At the DFT-r2SCAN level, the Sr2MgGe2O7 melilite(101) surface (terminated by O (out of GeO) over Sr, O, O, Ge (out of GeO) and O) shows a perpendicular relaxation of the outermost oxygen atoms away from the slab's central plane of 0.00 Å. Measurements on MoO3 (Pnma) find an ionisation energy of 9.5 eV. According to DFT-r2SCAN, the beta′-molybdenum trioxide(010) surface (terminated by 2 O over Mo2O3, from the bulk band edges) has an ionization energy of 8.02 eV. At the r2SCAN+rVV10 level, the TlSn2Br5(001) surface (space group No. 140) (terminated by half a plane of Sn2Br over 2 Br) shows a perpendicular relaxation of the outermost bromine atoms away from the slab's central plane of 0.32 Å. According to r2SCAN+rVV10, the C14H12Br2N2Pb(20-1) surface (space group No. 15) (terminated by Br (out of HBr) over H, H, H (out of HBr), PbC14N2H6, HBr, H, H, H, H, HBr and PbC14N2H6) has a specific surface energy of 0.18 J/m2. According to r2SCAN+rVV10 with HSE06 band edges, a substitutional La impurity at the Sr site in SrSeO3 (strontium selenite) (space group No. 14) (at the defect's most favorable μ limit) has a formation energy at the VBM for charge state +1 of -1.89 eV, a formation energy at the VBM for charge state 0 of 2.30 eV, a formation energy at the VBM for charge state -1 of 5.40 eV, a formation energy at the VBM for charge state -2 of 9.82 eV and a formation energy at the VBM for charge state -3 of 13.57 eV. At the r2SCAN with HSE06 band edges level, antisite Ta on the Nb sublattice in Cu6TaNbSe8 (space group No. 216) (at the defect's most favorable μ limit) shows a ΔHf (EF = E_VBM + Eg/2) of -0.07 eV. At the DFT-r2SCAN level, a substitutional F impurity at the O site adjacent to H in an interstitial position in monoclinic zirconia shows a metastable transition level ε(2+/+) measured from the VBM of 4.07 eV and a metastable transition level ε(+/0) measured from the VBM of 1.91 eV. According to r2SCAN with HSE06 band edges, an As vacancy in chalcopyrite zinc silicon arsenide has a no. of unpaired e⁻ (charge +1) of 0.00, a no. of unpaired e⁻ (charge 0) of 1, a no. of unpaired e⁻ (charge -1) of 0.00, a no. of unpaired e⁻ (charge -2) of 1 and a no. of unpaired e⁻ (charge -3) of 0.00.